compound  space group  theory  remark  alloy formation enthalpy from the Pm-3m parent compounds Cu3Ga and Au3Ga [meV atom⁻¹]
CuAu5Ga2 intermetallic  #139  DFT (PBEsol)  doubtful: the cell and its end members may not have kept one structure  4.912